We ran EAM (force field) on the (100) face of Cu6 Ni1 (C2/m) (thickness t = 4.2 Å) and found that its E_surf is 2.29 J/m^2. When the (100) face of FeB-type titanium monosilicide (Pnma) (thickness t = 9.8 Å) is calculated with DFT (LDA) (remark: doubtful: it includes the strain energy of another functional's geometry), the E_surf is 2.63 J/m^2. When the (010) face of Ir1 Si2 Ti1 (P21/m) (thickness t = 8.0 Å) is calculated with PET-OMat-S (machine-learned potential), the E_surf is 1.31 J/m^2. We ran DFT-PBEsol on the (0001) face of Ga1 Sb1 V1 (P3112) (thickness t = 4.6 Å) and found that its E_surf is 0.92 J/m^2. We ran PET-MAD-S 1.6+D3(BJ) (machine-learned potential) on the (11-20) face of Al1 B1 N2 (P3m1) (thickness t = 7.1 Å) and found that its E_surf is 1.36 J/m^2. When the (0001) face of dhcp copper (thickness t = 6.2 Å) is calculated with DFT-PBEsol (remark: doubtful: the k-mesh, or the interpolation on it, may be too coarse), the E_surf is 1.68 J/m^2. In experiments on Cu (Fm-3m), the mean surface energy is 1.67 J/m² (solid-vapour, used for boundary data at 1065 C). We ran DFT-PBEsol on the (100) face of Al1 Ge1 Na1 (P4/nmm) (thickness t = 6.2 Å) and found that its E_surf is 0.69 J/m^2. We ran DFT-PBEsol on the (11-20) surface of FeMnSSe (R3m) (5.2 Å film) and found that its E_surf is 0.81 J/m^2. When the (010) face of ordered Hf0.5Ti0.5O2 (Pc) (thickness t = 14.8 Å) is calculated with DFT-r2SCAN (remark: doubtful: it includes the strain energy of another functional's geometry), the E_surf is 1.61 J/m^2. We ran SevenNet-l3i5 (machine-learned potential) on the (010) face of C1 Hf2 N1 Ti2 (Cmmm) (thickness t = 15.3 Å) and found that its E_surf is 1.62 J/m^2. We ran DFT-PBE on the (001) face of ordered Hf0.2Ti0.8N (I4/m) (thickness t = 6.5 Å) and found that its E_surf is 1.27 J/m^2. When the (001) face of FeB-type manganese monoboride (Pnma) (thickness t = 6.2 Å) is calculated with DFT-PBE, the E_surf is 3.26 J/m^2. We ran DFT (LDA) on the (11-20) face of ordered In0.5Ga0.5P (P3m1) (thickness t = 4.0 Å) (remark: doubtful: it includes the strain energy of another functional's geometry) and found that its E_surf is 0.69 J/m^2. We ran DFT-PBE on the (0001) face of alpha-quartz silicon dioxide (thickness t = 10.9 Å) (remark: doubtful: it includes the strain energy of another functional's geometry) and found that its E_surf is 2.30 J/m^2. When SiO2 (quartz, P3121) is measured, the mean surface energy is 0.78 J/m² (powder). We ran PET-OMAD-S (machine-learned potential) on the (10-10) face of Pb2 Se1 Sn1 Te2 (P-3m1) (thickness t = 7.7 Å) and found that its E_surf is 0.41 J/m^2. When the (11-20) surface of Hf2PtNiSn2 (R3m) (8.7 Å film) is calculated with PW91 (remark: doubtful: it includes the strain energy of another functional's geometry), the E_surf is 1.89 J/m^2.